an interstitial N atom beneath the RuAl(100) surface with Al termination (the most weakly bound atom of an adsorbed layer of 9.8 N atoms/nm² (7 per cell), with the others left on the surface, most stable site up to 2.15 Å deep) was studied in BEEF-vdW on rescaled rev-vdW-DF2 geometries (remark: the same calculation in rev-vdW-DF2 missed its lab check on pure metals), where its E − E(N on surface) equals 1.43 eV.
Within r2SCAN+rVV10 on rescaled rev-vdW-DF2 geometries, N absorbed interstitially just under the (111) surface of Ir (the most weakly bound atom of an adsorbed layer of 5.2 N atoms/nm² (3 per cell), with the others left on the surface, most stable site up to 2.15 Å deep) (remark: the same calculation in rev-vdW-DF2 missed its lab check on pure metals; reference state: metastable, as a structure with two adatoms bonded lies lower) is found to have an E − E(N on surface) of 1.83 eV.
Within r2SCAN+rVV10 on rescaled rev-vdW-DF2 geometries, N absorbed interstitially just under the (0001) surface of Ru (the most weakly bound atom of an adsorbed layer of 5.2 N atoms/nm² (3 per cell), with the others left on the surface, most stable site up to 2.15 Å deep) (remark: the same calculation in rev-vdW-DF2 missed its lab check on pure metals) is found to have an E − E(N on surface) of 1.87 eV.
Within BEEF-vdW on rescaled rev-vdW-DF2 geometries, subsurface interstitial N under the Rh(111) surface (the most weakly bound atom of an adsorbed layer of 5.3 N atoms/nm² (3 per cell), with the others left on the surface, most stable site up to 2.15 Å deep) (remark: the same calculation in rev-vdW-DF2 missed its lab check on pure metals) is found to have an E − E(N on surface) of 1.30 eV.